Calculated properties

Compound	Symmetry	Method	Result
ordered Sn0.5Ge0.25Si0.25O2	C2, no. 5	PBEsol	mean distance from Sn to its 4 nearest neighbours 1.956 Å
SnPtTa4S12	P-1, no. 2	r2SCAN+D3(BJ)	mean distance from Sn to its 4 nearest neighbours 2.512 Å
Al2SnSi3O11	P1, no. 1	r2SCAN+D3(BJ)	mean distance from Sn to its 4 nearest neighbours 1.933 Å
Cd2SnPbAs2Sb2	C2, no. 5	r²SCAN	mean distance from Sn to its 4 nearest neighbours 2.735 Å; mean distance from Pb to its 4 nearest neighbours 2.828 Å
ordered Bi2Sn0.5Si0.5O5	Cm, no. 8	HSE06	mean distance from Sn to its 4 nearest neighbours 1.942 Å; mean distance from Si to its 4 nearest neighbours 1.638 Å
Ba2Pt2Ga2SnPbGe2	C2, no. 5	r²SCAN	mean distance from Sn to its 4 nearest neighbours 2.838 Å; mean distance from Pb to its 4 nearest neighbours 2.884 Å